Simulation summary

- an isolated pair of neutral N and Zr atoms, lowest electronic state found, relative to the separate atoms: scalar-relativistic CCSD(T) (remark: not checked against measurements; less sure, as one determinant describes the pair poorly) two-body interaction energy at 0.8 Å separation 116.6 eV